With PET-OMat-S (machine-learned potential), we obtain for AsCdLiO4 (I-4) an isotropic shear modulus μ (Hill approximation) of 16.25 GPa, a Young's modulus (Voigt–Reuss–Hill average) of 43.90 GPa, a C11 of 69.06 GPa, a C12 of 39.55 GPa, a C13 of 43.24 GPa and a C33 of 54.29 GPa. Calculations on fluorite-type Ga2Pt (Fm-3m) with PET-OMat-S (machine-learned potential) yield an isotropic shear modulus μ (Hill approximation) of 19.68 GPa, a Young's modulus (Voigt–Reuss–Hill average) of 55.14 GPa, a C11 of 114.2 GPa, a C12 of 81.92 GPa and a C44 of 22.47 GPa. Calculations on NiSi3Ti2V2 (Pm) with PET-OMat-S (machine-learned potential) yield an isotropic shear modulus μ (Hill approximation) of 80.49 GPa, a Young's modulus (Voigt–Reuss–Hill average) of 206.8 GPa, a Poisson's ratio (Hill) of 0.285, a longitudinal acoustic velocity (polycrystalline average) of 7.252 km s⁻¹, a transverse elastic wave velocity in the polycrystal of 3.979 km s⁻¹ and a θ_D^el of 549.2 K. With PET-OMat-S (machine-learned potential), we obtain for NaCrMn3O8 (P-1) an isotropic shear modulus μ (Hill approximation) of 27.76 GPa, a Young's modulus (Voigt–Reuss–Hill average) of 70.94 GPa, a Poisson's ratio (Hill) of 0.278, a longitudinal acoustic velocity (polycrystalline average) of 5.036 km s⁻¹, a transverse elastic wave velocity in the polycrystal of 2.794 km s⁻¹ and a θ_D^el of 391.9 K. With PET-OMAD-S (machine-learned potential), we obtain for SiSb2 (Pa-3) an isotropic shear modulus μ (Hill approximation) of 19.28 GPa, a Young's modulus (Voigt–Reuss–Hill average) of 52.31 GPa, a C11 of 81.56 GPa, a C12 of 50.55 GPa, a C44 of 22.30 GPa and a Poisson's ratio (Hill) of 0.357. With PBEsol, we obtain for GaAlP2 (P3m1) an isotropic shear modulus μ (Hill approximation) of 47.80 GPa, a Young's modulus (Voigt–Reuss–Hill average) of 120.9 GPa, a C11 of 155.8 GPa, a C12 of 57.01 GPa and a C13 of 40.99 GPa. Calculations on layered hexagonal NSc with PBE yield an isotropic shear modulus μ (Hill approximation) of 70.12 GPa, a Young's modulus (Voigt–Reuss–Hill average) of 183.7 GPa, a Poisson's ratio (Hill) of 0.310, a longitudinal acoustic velocity (polycrystalline average) of 8.387 km s⁻¹ and a transverse elastic wave velocity in the polycrystal of 4.400 km s⁻¹. With PET-MAD-S 1.6 (machine-learned potential), we obtain for AlSe4Ta4Te4 (F-43m) an isotropic shear modulus μ (Hill approximation) of 16.97 GPa, a Young's modulus (Voigt–Reuss–Hill average) of 46.13 GPa, a C11 of 69.83 GPa, a C12 of 47.15 GPa, a C44 of 22.22 GPa and a Poisson's ratio (Hill) of 0.359. With MACE-MPA-0 (machine-learned potential), we obtain for Fe3Sn (Fm-3m) an isotropic shear modulus μ (Hill approximation) of 50.44 GPa, a Young's modulus (Voigt–Reuss–Hill average) of 137.0 GPa, a C11 of 190.9 GPa, a C12 of 146.0 GPa, a C44 of 85.89 GPa and a Poisson's ratio (Hill) of 0.358. Calculations on Rb4ZrSe4 (P-43m) with MACE-MPA-0 (machine-learned potential) yield an isotropic shear modulus μ (Hill approximation) of 8.52 GPa, a Young's modulus (Voigt–Reuss–Hill average) of 21.58 GPa, a C11 of 28.96 GPa, a C12 of 8.62 GPa and a C44 of 7.57 GPa. With PET-MAD-S 1.6 (machine-learned potential), we obtain for Sc4Ga3AlN8 (P-4) an isotropic shear modulus μ (Hill approximation) of 62.54 GPa, a Young's modulus (Voigt–Reuss–Hill average) of 166.3 GPa, a C11 of 213.2 GPa, a C12 of 139.4 GPa, a C13 of 138.7 GPa and a C33 of 208.1 GPa. Calculations on Hf3N8Si3 (P31c) with PET-OMAD-S (machine-learned potential) yield an isotropic shear modulus μ (Hill approximation) of 38.20 GPa, a Young's modulus (Voigt–Reuss–Hill average) of 106.2 GPa, a C11 of 211.1 GPa, a C12 of 153.4 GPa, a C13 of 111.6 GPa and a C33 of 279.5 GPa. With PBE, we obtain for GaIn2P3 (P3m1) an isotropic shear modulus μ (Hill approximation) of 35.34 GPa, a Young's modulus (Voigt–Reuss–Hill average) of 89.38 GPa, a C11 of 114.8 GPa, a C12 of 38.71 GPa and a C13 of 33.36 GPa. Calculations on CrMoSb4 (P2/m) with PET-OMat-S (machine-learned potential) yield an isotropic shear modulus μ (Hill approximation) of 34.66 GPa, a Young's modulus (Voigt–Reuss–Hill average) of 85.46 GPa, a highest Γ-point phonon frequency of the simulation cell of 256.9 cm^-1, a Poisson's ratio (Hill) of 0.233, a longitudinal acoustic velocity (polycrystalline average) of 3.639 km s⁻¹ and a transverse elastic wave velocity in the polycrystal of 2.147 km s⁻¹. Calculations on Cs3NbO8 (I-42m) with MACE-MPA-0 (machine-learned potential) yield an isotropic shear modulus μ (Hill approximation) of 12.34 GPa, a Young's modulus (Voigt–Reuss–Hill average) of 32.73 GPa, a C11 of 58.52 GPa, a C12 of 20.77 GPa, a C13 of 17.95 GPa and a C33 of 52.11 GPa. With PET-MAD-S 1.6 (machine-learned potential), we obtain for CdCl8K6 (Fm-3m) an isotropic shear modulus μ (Hill approximation) of 9.96 GPa, a Young's modulus (Voigt–Reuss–Hill average) of 25.25 GPa, a C11 of 39.46 GPa, a C12 of 7.46 GPa, a C44 of 7.18 GPa and a Poisson's ratio (Hill) of 0.268. With PBEsol, we obtain for As2Ga3P (P3m1) (in the unit cell of In3PAs2) (remark: doubtful: the k-mesh, or the interpolation on it, may be too coarse) an isotropic shear modulus μ (Hill approximation) of 29.94 GPa, a Young's modulus (Voigt–Reuss–Hill average) of 60.43 GPa, a C11 of 61.63 GPa, a C12 of 2.40 GPa, a Poisson's ratio (Hill) of 0.009 and a longitudinal acoustic velocity (polycrystalline average) of 3.908 km s⁻¹. With PET-OMat-S (machine-learned potential), we obtain for HfPtSi (F-43m) an isotropic shear modulus μ (Hill approximation) of 74.35 GPa, a Young's modulus (Voigt–Reuss–Hill average) of 195.8 GPa, a C11 of 261.2 GPa, a C12 of 136.4 GPa, a C44 of 83.59 GPa and a Poisson's ratio (Hill) of 0.317. With MACE-MPA-0 (machine-learned potential), we obtain for Ba2O6TaTi (P4/mmm) an isotropic shear modulus μ (Hill approximation) of 86.65 GPa, a Young's modulus (Voigt–Reuss–Hill average) of 216.9 GPa, a C11 of 292.2 GPa, a C12 of 99.24 GPa, a C13 of 87.53 GPa and a C33 of 199.8 GPa. Calculations on HgS2SeZn2 (P3m1) with Stillinger-Weber (force field) yield an isotropic shear modulus μ (Hill approximation) of 25.91 GPa, a Young's modulus (Voigt–Reuss–Hill average) of 69.86 GPa, a C11 of 108.5 GPa, a C12 of 56.92 GPa, a C13 of 58.74 GPa and a C33 of 126.5 GPa. Calculations on FeGaMo (I4mm) with PET-OMat-S (machine-learned potential) yield an isotropic shear modulus μ (Hill approximation) of 90.71 GPa, a Young's modulus (Voigt–Reuss–Hill average) of 233.4 GPa, a C11 of 287.7 GPa, a C12 of 116.3 GPa, a C13 of 146.9 GPa and a C33 of 245.0 GPa. With PET-OMAD-S (machine-learned potential), we obtain for C4Si3Ta (Cm) an isotropic shear modulus μ (Hill approximation) of 115.5 GPa, a Young's modulus (Voigt–Reuss–Hill average) of 292.2 GPa, a Poisson's ratio (Hill) of 0.265, a longitudinal acoustic velocity (polycrystalline average) of 7.686 km s⁻¹, a transverse elastic wave velocity in the polycrystal of 4.344 km s⁻¹ and a θ_D^el of 654.3 K. Calculations on cubic perovskite O3PbTi with r2SCAN yield an isotropic shear modulus μ (Hill approximation) of 103.2 GPa, a Young's modulus (Voigt–Reuss–Hill average) of 262.7 GPa, a C11 of 320.2 GPa, a C12 of 129.2 GPa and a C44 of 108.6 GPa. Measurements on it find a C11 of 234 GPa (cubic paraelectric, 783 K) and a C44 of 62 GPa (cubic paraelectric, 783 K). Measurements on O3PbTi (P4mm) find a Young's modulus of 81 GPa (298 K). Calculations on AlInO3 (R32) with PBE yield an isotropic shear modulus μ (Hill approximation) of 83.65 GPa, a Young's modulus (Voigt–Reuss–Hill average) of 218.3 GPa, a C11 of 330.0 GPa, a C12 of 157.5 GPa and a C13 of 108.2 GPa. Calculations on AlN4Sc2Y (R3m) with PET-MAD-S 1.6+D3(BJ) (machine-learned potential) yield an isotropic shear modulus μ (Hill approximation) of 141.8 GPa, a Young's modulus (Voigt–Reuss–Hill average) of 343.0 GPa, a C11 of 384.8 GPa, a C12 of 117.6 GPa, a C13 of 82.63 GPa and a C33 of 433.5 GPa. Calculations on CsLiO6Ta2 (Fm-3m) with PBE yield an isotropic shear modulus μ (Hill approximation) of 115.5 GPa and a Young's modulus (Voigt–Reuss–Hill average) of 287.0 GPa. Calculations on ClCu2I (R-3m) with GFN1-xTB (tight binding) yield an isotropic shear modulus μ (Hill approximation) of 24.61 GPa, a Young's modulus (Voigt–Reuss–Hill average) of 66.43 GPa, a C11 of 110.1 GPa, a C12 of 59.56 GPa and a C13 of 57.02 GPa. With PET-MAD-S 1.6 (machine-learned potential), we obtain for C2GeSi3 (I-4m2) an isotropic shear modulus μ (Hill approximation) of 97.18 GPa, a Young's modulus (Voigt–Reuss–Hill average) of 243.2 GPa, a C11 of 272.9 GPa, a C12 of 97.20 GPa, a C13 of 108.8 GPa and a C33 of 294.6 GPa. Calculations on AuCuSn2 (P-3m1) with PET-MAD-S 1.6 (machine-learned potential) yield an isotropic shear modulus μ (Hill approximation) of 27.75 GPa, a Young's modulus (Voigt–Reuss–Hill average) of 74.86 GPa, a C11 of 111.8 GPa, a C12 of 71.64 GPa, a C13 of 55.75 GPa and a C33 of 154.8 GPa. Calculations on C3Ti5W (Cm) with PET-MAD-S 1.6 (machine-learned potential) yield an isotropic shear modulus μ (Hill approximation) of 67.14 GPa and a Young's modulus (Voigt–Reuss–Hill average) of 177.8 GPa. Calculations on Ge3Hf3N8 (R-3m) with PET-OMAD-S (machine-learned potential) yield an isotropic shear modulus μ (Hill approximation) of 123.2 GPa, a Young's modulus (Voigt–Reuss–Hill average) of 310.6 GPa, a C11 of 394.9 GPa, a C12 of 125.7 GPa, a C13 of 115.7 GPa and a C33 of 440.1 GPa. With MACE-MPA-0 (machine-learned potential), we obtain for AgC2Co6Ti (P4/mmm) an isotropic shear modulus μ (Hill approximation) of 89.20 GPa, a Young's modulus (Voigt–Reuss–Hill average) of 232.9 GPa, a C11 of 363.1 GPa, a C12 of 112.8 GPa, a C13 of 118.4 GPa and a C33 of 370.2 GPa.